Crystal	System	Method	Remark	Result
amorphous ternary oxide containing indium and gallium in a mole ratio of 1 to 5	Ga atom (bonded to 4 O at 1.80 to 1.91 Å), pristine, quenched model 4	r2SCAN with semicore states	such values missed their lab check; a learned potential made the glass	⁷¹Ga quadrupole coupling constant (C_Q) -18.3 MHz
amorphous multicomponent oxide with In, Ga and Zn cations in a mole ratio of 1:4:1	Ga atom (with a share of the trapped electrons; neighbours O at 1.86, 1.90 and 1.98 Å; nearest metal Ga at 2.37 Å; 1.72 Å from the defect) at an O vacancy holding one H (charge -1; as H on metal; the missing O was bonded to 3 Ga; nearest metals Ga at 1.7 Å, Ga at 1.7 Å, Ga at 1.7 Å, Ga at 3.5 Å and Ga at 3.7 Å)	LAK on r2SCAN geometries	such values missed their lab check; a learned potential made the glass; metals trap two of the electrons, and in HSE06 such forms are almost never as stable as charge +1; the sign means little, as η is near 1	⁷¹Ga quadrupole coupling constant (C_Q) -32.2 MHz; quadrupolar asymmetry 0.87
Ga2O3 in the amorphous state	Ga atom (bonded to 4 O at 1.83 to 1.85 Å), pristine, quenched model 6	r2SCAN with semicore states	such values missed their lab check; a learned potential made the glass; the sign means little, as η is near 1	⁷¹Ga quadrupole coupling constant (C_Q) -15.0 MHz